DFT results

HISS run on quartz (silica) [P3₂21, no. 154], silicon vacancy neighboring interstitial hydrogen (V_Si–Hᵢ), N↑ − N↓ equivalent to 1 μB at q = -2 and 0 μB at q = -3, higher-lying local minimum at q = -2 (remark: one charge is never the lowest (negative U); an unsure charge correction; such values missed their lab check) finished: vertical emission energy if radiative (electron capture at charge -2) = 2.53 eV, vertical photoionization energy (electron release from charge -3) = 5.43 eV, vertical emission energy if radiative (hole capture at charge -3) = 3.54 eV, vertical photoionization energy (hole release from charge -2) = 6.44 eV
r²SCAN+rVV10 run on clean Co(0001), reaction Co(C5H5)(CO)* → Co(C5H5)* + CO* (further dissociation; following CoCp(CO)2 → Co(C5H5)(CO)* + CO*; the grafted Co is bonded to four Co of the surface), surface supercell of 0.84 nm² (remark: not checked against measurements) finished: reaction energy = 0.02 eV, reaction energy (to the product, at the best site found) = -0.04 eV
rev-vdW-DF2//r²SCAN+rVV10 run on F-covered monoclinic ZrO₂(-111), 18.0 F atoms/nm², reaction ZrI4* → Zr vacancy + ZrI4(g) at a top Zr atom (originally bonded to 6 F; already out on the surface, 6.4 Å from its lattice site), after surface restructuring, in a cell of 1.33 nm² (remark: not checked against measurements; a state may be metastable; includes a rearrangement of the surface; the surface has many rebuilt forms, and lower ones may exist; the surface is metastable, as it has a lower form) finished: desorption energy of the etch product = 1.66 eV
r²SCAN run on a-In–Ga–Zn–O with cation ratio In:Ga:Zn = 5:1:6, O atom (of a hydroxyl; neighbours Zn at 1.94 Å (which has 4 O), In at 2.13 Å (3 O); H at 0.979 Å; 0.98 Å from the defect) at interstitial H (charge -1; as a hydroxyl; nearest metals Zn at 2.6 Å, In at 2.7 Å, Ga at 2.8 Å, Zn at 2.8 Å and In at 2.8 Å) (remark: not checked against measurements; a learned potential made the glass; it may ionize in a larger cell; metals trap two of the electrons, and in HSE06 such forms are almost never as stable as charge +1; without the cell's charged background, about 0.2 eV higher per unit of positive charge; with the core hole its sign may differ) finished: initial-state O 1s binding-energy shift (relative to its element's mean in the defect-free film) = -0.07 eV, initial-state O 1s binding-energy shift (relative to the same atom without the defect) = -0.34 eV
r²SCAN run on zinc oxide (ZnO), substitutional nitrogen on the oxygen site neighboring substitutional tin on the zinc site (N_O–Sn_Zn), lowest formation energy configuration for each q (remark: not checked against measurements) finished: relaxation volume (charge +1, Fermi level at the valence band top) = 9.8 Å³, relaxation volume (charge +1, Fermi level at the conduction band bottom) = 11.5 Å³, slope of the formation energy with tensile biaxial strain in the (001) plane (charge +1, Fermi level at the valence band top) = -110 meV/%, slope of the formation energy with tensile strain under uniaxial stress along [100] (charge +1, Fermi level at the valence band top, minimum over orientations) = -30 meV/%, slope of the formation energy with tensile strain under uniaxial stress along [100] (charge +1, Fermi level at the valence band top, maximum over orientations) = -28 meV/%
RPBE on rescaled r²SCAN geometries run on Ag [Fm-3m], free-standing 1.19 nm thick (111) film, 5 atomic layers, with 6.9 F atoms/nm² adsorbed in an ordered layer on the top face (remark: not checked against measurements) finished: adsorption energy per F atom (against ½ F2, negative if bound, without zero-point energy) = -2.22 eV
HSE run on substitutional P on the Si site with added H near the SiO₂/Si(001) interface, at a depth of 7.8 Å in the Si from interface 1 (remark: one site in one model; a metastable level; the passivant doesn't stay bonded at the defect; this method missed its lab check) finished: transition level above valence band of Si (+2/+1) = 0.34 eV, transition level above valence band of Si (+1/0) = 0.16 eV
r²SCAN+rVV10 run on O-deficient orthorhombic Pca2_1 ZrO₂ with uncompensated vacancies on 1.56% of the O sites, (001) film at 0% biaxial strain, Zr32O63 cell, lowest unconstrained path found for polarization reversal in 32 formula units finished: volume per cation site (at the transition state) = 33.83 Å³, computed band gap (at the transition state) = 1.8 eV
RPBE//rev-vdW-DF2 run on Si₂Cl₆* dissociation to 2 SiCl₃* on the Co/Si termination of CoSi₂(110) (remark: not checked against measurements) finished: reaction energy (each species adsorbed separately) = -1.22 eV
r²SCAN run on alpha-calcium fluoride, substitutional sodium on the calcium site neighboring a fluorine interstitial (Na_Ca–Fᵢ), charge 0, Cs symmetry, local vibrational mode: the highest of 3, an asymmetric F-F-F stretch (remark: the structure may be metastable in r2SCAN; the structure changed as it relaxed) finished: harmonic wavenumber = 611 cm-1, harmonic wavenumber (72-site cell, one k-point) = 611 cm-1
rev-vdW-DF2 run on solid Al2(C12H18N2O2)(Me)4 (C12H18N2O2 has SMILES CC([O-])=CC(C)=NCCN=C(C)C=C(C)[O-]), crystalline molecular solid, P-1 symmetry, primitive-cell Z = 1 (remark: this method missed its lab check on differences between like compounds; melting and decomposition are ignored; this method overstates metal-organics' vapor pressures, on average over tenfold; a very soft mode may overstate the entropy and pressure; this functional's sublimation energies depend on the pseudopotentials) finished: log10 of the vapor pressure in Pa (150 °C) = 0.5, log10 of the vapor pressure in Pa (200 °C) = 2.6, log10 of the vapor pressure in Pa (250 °C) = 4.2
RPBE//r²SCAN+rVV10 run on Si(111):OH (1 ML OH on the top Si atoms) after substitution of 2.6 OH nm⁻² by F, removal of one surface atom as SiF2(g), cell area 1.15 nm² (remark: not checked against measurements; an upper bound) finished: removal energy (at the easiest site found, with any ligands taken from the surface) = 3.83 eV
r²SCAN with HSE06 band edges run on InAl₃As₄ (indium aluminum arsenide) [P-43m, no. 215], interstitial chromium (Crᵢ), atomically ordered alloy, growth limit most favourable to defect formation, chromium chemical potential of -0.02 eV measured from the element (remark: a lower state may be missing; not checked against measurements) finished: formation energy with Fermi level at valence band top (charge +2) = 0.47 eV, formation energy with Fermi level at valence band top (charge +1) = 0.58 eV, formation energy with Fermi level in mid gap = 1.66 eV
r²SCAN + T-matrix and Boltzmann transport run on zinc telluride (ZnTe), substitutional silicon on the zinc site (Si_Zn), charge-neutral defect, Si relaxed from the lattice site to an interstitial-like position next to a vacancy (remark: this method missed its lab check) finished: lattice thermal conductivity at 300 K (1e17 defects/cm³) = 18.1 W/(m K), lattice thermal conductivity at 300 K (1e18 defects/cm³) = 17.9 W/(m K), lattice thermal conductivity at 300 K (1e19 defects/cm³) = 16.4 W/(m K), lattice thermal conductivity at 300 K (1e20 defects/cm³) = 10.1 W/(m K), lattice thermal conductivity at 300 K (1e21 defects/cm³) = 3.80 W/(m K)
HSE run on Ge DB backed by three Ge atoms near the Ge(001)/SiO₂ interface, 1.1 Å into the Ge from interface 2, total charge +1, reaction: Ge-H + H in a bond of the channel → bare Ge + H2 (remark: one path at one site in one model; not checked against measurements) finished: forward barrier = 0.93 eV
transition-state theory on r²SCAN+rVV10 run on amorphous phase of Sc₂O₃, one Ne atom (remark: not checked against measurements; a learned potential made the glass; uncertain by an order of magnitude or more; a real film may be far more permeable; in some cells one of the path's saddles is unconfirmed, so the barrier may be too low, or a lower path may be missing, or the gas only turns or shifts at the saddle) finished: log10 of the permeability in mol/(m s Pa) (dilute gas, 25 °C, median over 5 cells) = -58.1, log10 of the permeability in mol/(m s Pa) (dilute gas, 200 °C, median over 5 cells) = -41.8, log10 of the permeability in mol/(m s Pa) (dilute gas, 400 °C, median over 5 cells) = -33.5
r²SCAN on HSE06 geometries run on gallium nitride (GaN), substitutional manganese on the gallium site neighboring substitutional sulfur on the nitrogen site (Mn_Ga–S_N), charge +1, spin 2, about Cs symmetry, nucleus: S with 3 Ga at 2.24 to 2.26 Å and 1 Mn at 2.34 Å, part of the defect, 2.34 Å from the atom with the most spin finished: quadrupole coupling eQVzz/h of ³³S = 4.09 MHz, net spin on the atom (in its Voronoi cell) = 0.082 electrons
RPBE//rev-vdW-DF2 run on CH₂ on Ir(111) with 2.9 preadsorbed CH₂CHCH₂ per nm², A = 1.03 nm² (remark: the same calculation in rev-vdW-DF2 missed its lab check on clean surfaces) finished: formation energy (against CH4(g) and H2(g)) = 1.37 eV
RPBE on rescaled r²SCAN geometries run on added carbon atom in amorphous Ti₄₂C₁₇N₄₁, in one cell, at the highest saddle of the easiest endless path, with nearby atoms N 2.03, Ti 2.05, Ti 2.08, Ti 2.10, Ti 2.21, N 2.27, Ti 2.30 Å away, without zero-point energy (remark: not checked against measurements; the glass itself settled at a site, which makes this unsure; a most stable site has a host atom moved to another place, and a lower one may have been missed; an unconverged hop may be higher; exchange with the host's own atoms wasn't searched, and may be easier; for H in metallic glasses such barriers are mostly above the measured ones; a learned potential made the glass) finished: activation energy of diffusion = 3.16 eV
LAK on r²SCAN geometries run on amorphous ternary oxide containing indium and zinc in a mole ratio of 2 to 1, O atom (bonded to 1 In and 3 Zn; 3.10 Å from the defect) at an O vacancy holding one H (charge -1; as H on metal; the missing O was bonded to 2 In and 2 Zn; nearest metals Zn at 1.8 Å, In at 1.8 Å, Zn at 2.3 Å, In at 2.3 Å and Zn at 3.3 Å) (remark: such values missed their lab check; a learned potential made the glass; the structure isn't a minimum in HSE06; it may ionize in a larger cell; metals trap two of the electrons, and in HSE06 such forms are almost never as stable as charge +1; the sign means little, as η is near 1) finished: quadrupole coupling C_Q of ¹⁷O = -2.10 MHz
DD-PBE0 on HSE06 geometries run on beta-silicon nitride, substitutional boron on the silicon site neighboring substitutional hafnium on the silicon site (B_Si–Hf_Si), charge 0, spin 1/2, about Cs symmetry, nucleus: B with 4 N at 1.56 to 1.69 Å, part of the defect, 1.59 Å from the atom with the most spin finished: isotropic ¹¹B hyperfine coupling a = -17.7 MHz, axial ¹¹B hyperfine coupling b (A∥ = a + 2b) = 2.09 MHz, quadrupole coupling eQVzz/h of ¹¹B = -0.84 MHz, net spin on the atom (in its Voronoi cell) = -0.011 electrons
GGA-PBEsol run on Mo at the Σ3 (112)[1-10] symmetric tilt grain boundary in fcc Cu, substituting for Cu, 3.19 solute atoms per nm² (remark: the functionals differ on the solute's moment) finished: magnetic moment of the Mo solute = 0.00 μB
ωB97M-V//r²SCAN+rVV10 run on bare ZnS(110) (zinc-blende phase), etch step SOCl2(g) → Cl (on 1 Zn) + SOCl (on 1 S) (SOCl2 breaking its S-Cl bond), cell area 1.22 nm² (remark: not checked against measurements) finished: adsorption energy before reaction (negative if bound) = -0.72 eV, reaction energy (from the separated reactants to the product) = -0.44 eV
HSE run on 2H-molybdenum disulfide, substitutional nitrogen on the sulfur site (N_S), 2H polytype, at the measured lattice, charge -1, C3v symmetry, local vibrational mode: the 2nd highest of 3, 2-fold degenerate finished: harmonic wavenumber = 557 cm-1
LAK on r²SCAN geometries run on a-In–Ga–Zn–O with cation ratio In:Ga:Zn = 1:3:6, O atom (bonded to 1 Ga and 2 Zn at 1.82 to 1.94 Å), pristine structure from quench run 7 (remark: such values missed their lab check; a learned potential made the glass; the sign means little, as η is near 1) finished: quadrupole coupling C_Q of ¹⁷O = -2.90 MHz
DD-PBE0 on HSE06 geometries run on HfO2 [Pca21], W on Hf's site, charge -1, spin 3/2, about C1 symmetry, nucleus: O with 3 Hf at 2.03 to 2.12 Å, 2.79 Å from the atom with the most spin (remark: the electron may be partly the host's own) finished: isotropic ¹⁷O hyperfine coupling a = -10.6 MHz, axial ¹⁷O hyperfine coupling b (A∥ = a + 2b) = -1.11 MHz, quadrupole coupling eQVzz/h of ¹⁷O = 0.81 MHz, net spin on the atom (in its Voronoi cell) = 0.043 electrons
PW6B95-D3(BJ)//ωB97X-D3(BJ) run on the gas-phase protolysis CoCl2 + HN(CH3)2 → Co(N(CH3)2)Cl + HCl (remark: the same calculation in ωB97M-V missed its lab check on transition metals' reaction enthalpies) finished: reaction enthalpy at 298 K = 78.2 kJ/mol
HISS run on As vacancy in the interface region of Al₂O₃ on As-terminated GaAs(001), 0.7 Å deep in GaAs, interface 1, top As-terminated GaAs(001)/Al₂O₃ interface (remark: one site in one model; shallow levels aren't counted; includes a wider rearrangement of the stack; the defect moves or rebonds away from this site) finished: stable charge with the Fermi level at the VBM of GaAs = 1 e, stable charge with the Fermi level at the CBM of GaAs = -1 e
ωB97M-V/SMD//B3LYP-D4 with no outer waters run on Ba(H₂O)₉²⁺ + Cl⁻ = BaCl(H₂O)₇⁺ + 2 H₂O (aqueous) (remark: this method missed its lab check; the method's mean absolute error on like measurements is 9.3 log units) finished: log10 of the binding constant at 25 °C = 5.2, standard Gibbs energy of reaction at 25 °C = -29.5 kJ/mol
DD-r²SCAN run on α-alumina, substitutional magnesium on the aluminum site neighboring substitutional nitrogen on the oxygen site (Mg_Al–N_O), lowest formation energy configuration for each q (remark: the supercell may bias an open shell's anisotropy; not checked against measurements) finished: slope of the formation energy with tensile biaxial strain in the (001) plane (charge -1, Fermi level at the valence band top) = -287 meV/%, slope of the formation energy with tensile strain under uniaxial stress along [100] (charge -1, Fermi level at the valence band top, minimum over orientations) = -113 meV/%, slope of the formation energy with tensile strain under uniaxial stress along [100] (charge -1, Fermi level at the valence band top, maximum over orientations) = -91 meV/%
B3LYP-D4/C-PCM run on TS2 of Cl₂-mediated oxidation of the Ga-As bond in the Ga(OH)₂(H₂O)-AsH₂ cluster (GaAs model) in aqueous solution, 3 further explicit waters, etchant at 1 mol/L, multistep oxidation; at this point: Ga-Cl forms and Ga-As breaks finished: Ga-As distance (bond to the leaving group) = 2.602 Å, magnitude of the imaginary frequency = 74 cm-1, Ga-Cl distance (forming bond) = 3.192 Å, angle between the forming bond and the bond to the leaving group = 170 degrees
harmonic transition-state theory on rev-vdW-DF2 run on MoOCl₄(ads) → MoCl₄(ads) + O(ads) on Mo(321) at a NH precoverage of 10.8 nm⁻², A = 1.11 nm² (remark: this method missed its lab check on clean surfaces' barriers; the layer rearranges into a higher form than its reference, and a lower one may exist; only an estimate, as no saddle converged; may be too fast, as any rise to the separated fragments isn't counted) finished: log10 of the reaction probability per collision from the gas (300 °C, if the layer doesn't block it) = 0.0